compound & space group & system & method & remark & result & expt. \\
\hline
In$_{2}$Pd & I4/mcm & - & DFT (r2SCAN) & - & calculated density 9.074 g/cc; average nearest-neighbor distance 2.832 Å; cell parameter a 6.568 Å; unit-cell parameter c 5.702 Å; ⟨d⟩ from the Pd site to its 10 NNs 2.836 Å & - \\
InIrSr & Pnma & - & DFT (r2SCAN) & - & calculated density 9.189 g/cc; average nearest-neighbor distance 2.906 Å; cell parameter a 7.619 Å; b-axis length 4.496 Å; unit-cell parameter c 8.327 Å; ⟨d⟩ from the Ir site to its 9 NNs 3.031 Å & - \\
CCrHfN & Imma & - & DFT (r2SCAN) & - & calculated density 9.847 g/cc; average nearest-neighbor distance 2.160 Å & - \\
silicon-III & - & +1.5% uniaxial deformation along [110] & DFT (r2SCAN) & - & calculated density 2.516 g/cc; average nearest-neighbor distance 2.321 Å; shortest bond length from Si to its first coordination sphere 2.319 Å; maximum distance from Si to its first-shell neighbors 2.416 Å; average lateral strain -0.271 % & Si (Si-III (gamma), cubic, Ia-3): density = 2.559 g/cm³ (metastable, after pressure release) \\
Cu$_{2}$Hf & I4/mmm & - & DFT (r2SCAN) & - & calculated density 11.44 g/cc; average nearest-neighbor distance 2.629 Å; cell parameter a 3.254 Å; unit-cell parameter c 8.381 Å; ⟨d⟩ from the Cu site to its 10 NNs 2.704 Å & - \\
CdTa & Cmme & - & DFT (r2SCAN) & - & calculated density 12.70 g/cc; average nearest-neighbor distance 2.852 Å; cell parameter a 3.514 Å; b-axis length 4.589 Å; unit-cell parameter c 9.509 Å; ⟨d⟩ from the Cd site to its 12 NNs 3.087 Å & - \\
ordered LaTa$_{0.5}$Nb$_{0.5}$O$_{4}$ & P-1 & - & DFT (r2SCAN) & - & calculated density 6.823 g/cc; average nearest-neighbor distance 1.999 Å; cell parameter a 5.310 Å; b-axis length 5.711 Å; unit-cell parameter c 10.98 Å; ⟨d⟩ from the La site to its 8 NNs 2.509 Å & - \\
Ag$_{2}$AsPd$_{5}$ & I4/mmm & - & DFT (r2SCAN) & - & calculated density 10.91 g/cc; average nearest-neighbor distance 2.695 Å; cell parameter a 4.249 Å; unit-cell parameter c 13.87 Å; ⟨d⟩ from the As site to its 12 NNs 2.771 Å & - \\
Cd$_{2}$PbTe$_{3}$ & P3m1 & - & hybrid DFT (HSE06) & - & calculated density 5.773 g/cc; average nearest-neighbor distance 2.887 Å; cell parameter a 4.659 Å; unit-cell parameter c 24.93 Å; first-shell ⟨d⟩ at the Te site 2.914 Å & - \\
La$_{3}$Si$_{2}$Zn$_{4}$ & P-62m & - & DFT (r2SCAN) & - & calculated density 6.130 g/cc; average nearest-neighbor distance 2.875 Å; cell parameter a 7.185 Å; unit-cell parameter c 4.449 Å; ⟨d⟩ from the La site to its 15 NNs 3.380 Å & - \\
MgSnO2 & Pmmn & - & DFT (r2SCAN) & - & calculated density 4.998 g/cc; average nearest-neighbor distance 2.139 Å; cell parameter a 3.071 Å; b-axis length 3.087 Å; unit-cell parameter c 12.27 Å; ⟨d⟩ from the Mg site to its 5 NNs 2.154 Å & - \\
BaNiTe2O8 & R-3 & - & DFT (r2SCAN) & - & calculated density 5.506 g/cc; average nearest-neighbor distance 1.947 Å; cell parameter a 5.168 Å & - \\
CoHfIrSc & F-43m & -1% (110) biaxial strain & DFT-PBEsol & - & calculated density 12.52 g/cc; average nearest-neighbor distance 2.715 Å; shortest bond length from Co to its first coordination sphere 2.713 Å; maximum distance from Co to its first-shell neighbors 2.755 Å; (110) out-of-plane strain 0.964 % & - \\
GeO$_{6}$V$_{2}$ & C2/m & (010)-layered antiferromagnetic order & DFT (r2SCAN) & - & calculated density 4.902 g/cc; average nearest-neighbor distance 1.895 Å & - \\
ordered LaMg$_{2.5}$Zn$_{1.5}$ & C2 & - & DFT (r2SCAN) & - & calculated density 4.101 g/cc; average nearest-neighbor distance 2.794 Å; cell parameter a 11.17 Å; b-axis length 6.816 Å; unit-cell parameter c 6.336 Å; ∠(a, c) of the conventional cell 91.05 deg & - \\
Cu$_{6}$Fe$_{2}$GeS$_{8}$ & P-4m2 & - & DFT (r2SCAN) & not the ground state & calculated density 4.622 g/cc; average nearest-neighbor distance 2.277 Å; cell parameter a 7.475 Å; unit-cell parameter c 5.287 Å; ⟨d⟩ from the Ge site to its 4 NNs 2.259 Å & - \\